Task: estimate the HSE06 result for Mg2CaP2O8 [R-3].
Answer: computed band gap 7.35 eV

Q: What does WC give for PtTeO4 [I-4]?
A: The computed band gap is 0.28 eV.

Task: estimate the PBEsol result for ZnCuPd2 [P4mm].
Answer: computed band gap 0.00 eV

Task: estimate the rev-vdW-DF2 result for Fe9Zn2Cd [Cmmm] (remark: doubtful).
Answer: computed band gap 0.00 eV

Task: estimate the HSE06 result for Ga2AlMo3Sb3 [Fmm2] (under biaxial strain of -2.4% in the (100) plane, other dimensions fixed).
Answer: computed band gap 0.00 eV

Task: estimate the GW (G₀W₀@HSE06) result for Ba4HfGe3O12 [P4/mmm].
Answer: computed band gap 3.94 eV

Task: estimate the HSE12 result for SnBi2CaO6 [R3] (uniaxially strained by +1% along [11-20], zero transverse strain).
Answer: computed band gap 4.74 eV

Task: estimate the r2SCAN+D3(BJ) result for Ca3At2I4 [P-1].
Answer: computed band gap 3.79 eV

Task: estimate the PBEsol+DMFT result for Co4Ti3Ni [Im-3m].
Answer: computed band gap 0.00 eV

Task: estimate the M11-L result for 1T-HfS2 (under uniaxial strain of +3% in the [1-100] direction).
Answer: computed band gap 1.36 eV
In experiments on HfS2 (P-3m1), the band gap is 1.96 eV (n-type).

Q: What does HSE06 give for TiNbMoSi [P4mm]?
A: The computed band gap is 0.00 eV.

Task: estimate the optB88-vdW result for zinc blende CdSe.
Answer: computed band gap 0.40 eV
In the lab, it shows a band gap of 1.7 eV (zincblende, 300 K).

Q: What does r²SCAN give for Zn2Sn [Fm-3m]?
A: The computed band gap is 0.00 eV.

Q: What does HISS give for ordered In0.2Ga0.6Al0.2N [R3m]?
A: The computed band gap is 2.86 eV.

Task: estimate the WC result for Pb3S2Se [I4/mmm].
Answer: computed band gap 0.26 eV

Q: What does rSCAN give for NiYLiSi [F-43m] (at the lattice parameters of LiYPdSi)?
A: The computed band gap is 0.50 eV.

Q: What does HSE06 give for ordered LiBeAs0.25P0.75 [Imm2]?
A: The computed band gap is 1.99 eV.

Task: estimate the r²SCAN result for Rb2Na2HfTe4 [C222] (on the lattice of Cs2Na2HfTe4).
Answer: computed band gap 2.38 eV

Q: What does LDA give for GaZrSe [P4/nmm]?
A: The computed band gap is 0.00 eV.

Task: estimate the PBEsol result for ordered Hf0.5Zr0.5TiAs [I4mm] (under an applied pressure of 10 GPa).
Answer: computed band gap 0.00 eV

Task: estimate the r²SCAN result for In3NAs2 [P3m1] (under uniaxial strain of -3% in the [0001] direction).
Answer: computed band gap 0.00 eV

Task: estimate the PBEsol result for TiMn2O6 [P-31m] (remark: not the ground state).
Answer: computed band gap 0.83 eV

Task: estimate the HSE06 result for Cu2SrO3 [Pmmn].
Answer: computed band gap 0.00 eV

Task: estimate the HISS result for tetragonal zircon BiVO4 [I41/amd] (+1.6% biaxial strain in the (001) plane, other dimensions held).
Answer: computed band gap 4.45 eV

Task: estimate the HSE06 result for ZnKSb [P6_3/mmc].
Answer: computed band gap 1.36 eV

Task: estimate the r2SCAN+SOC result for NiAu5 [P4/mmm].
Answer: computed band gap 0.00 eV

Task: estimate the HSE06 result for Zr2N2O [I4/mmm].
Answer: computed band gap 2.70 eV

Q: What does r2SCAN+SOC give for Al3Pd2Y [P6/mmm]?
A: The computed band gap is 0.00 eV.

Q: What does r²SCAN give for K3TeO3F3 [R3]?
A: The computed band gap is 3.54 eV.

Task: estimate the HSE12s result for VMoC [I-42d] (at the lattice parameters of TiVC).
Answer: computed band gap 0.00 eV
Experimentally, unstrained VMoC (hexagonal) has a band gap of 0 eV (a metal, no gap).

Q: What does mBEEF give for CuCd [P-6m2] (at the lattice parameters of AuCu)?
A: The computed band gap is 0.00 eV.

Q: What does HSE06 give for La2Ag3Ga [Cm]?
A: The computed band gap is 0.00 eV.